Crystal  Symmetry  Theory  Width of the hyperbolic frequency range [eV]  Mean imaginary part of the interband dielectric function from 800 to 2500 nm
Sr2RhGa6  P-3m1  r²SCAN  0.00  54
In3Sn  P4/mmm  r²SCAN  0.00  52
CaNi2Zn10  Fmmm  r²SCAN  0.00  52
Ca2CuAu3  Fmmm  r²SCAN  0.29  13
La4TeSeS2  P2/m  r2SCAN+rVV10  0.08  29
CaPtIn  P-62m  r²SCAN  0.00  38
Ti6IrTe2  P-62m  r²SCAN  0.00  41
Sr2PdAg3Ga4  P-4m2  r²SCAN  0.00  41
SrCa2Mg2  P4/mbm  r²SCAN  0.00  32
LaMg4Ga2  Cmmm  r²SCAN  0.00  33
Au2SiBi  R-3m  r²SCAN  0.00  47
Y3Pd8In  R3m  r²SCAN  0.00  38
Pt7BiSb2  I4/mmm  r²SCAN  0.00  59
LaBi5  Cmmm  r2SCAN+rVV10  0.00  66
La2RhAg  R-3m  r²SCAN  0.00  33
Ba5In5Sn  P-6m2  r²SCAN  0.00  25
CaMg6Ga2  P4/mmm  r²SCAN  0.00  50
EuCu2Ga3  P6/mmm  r²SCAN  0.00  41
Mg2PtZn6  P-3m1  r²SCAN  0.00  65
La2Ni2Ag3  C2/m  r²SCAN  0.00  34
CaLa2RuC4  C2/m  r²SCAN  0.00  23
Mg5InGa6  Immm  r²SCAN  0.00  48
SrAg2Ga6  Immm  r²SCAN  0.00  27
Ti2RhAl3  P6_3/mmc  r²SCAN  0.00  42
La3Cu11  Immm  r²SCAN  0.00  46
InSnO2  R-3m  r²SCAN  2.18  5.9
Y6WTe2  P-62m  r2SCAN+rVV10  0.00  31
Pt8Zn2Sb  C2/m  r²SCAN  0.00  49
Ag3NpF8  I4/mmm  r2SCAN+U  0.03  0.99
HfTaMo14  Cmmm  r²SCAN  0.00  36
ZrPd6Pt2  C2/m  r²SCAN  0.00  57
Ba2CaAu3Sn4  P-4m2  r²SCAN  0.00  27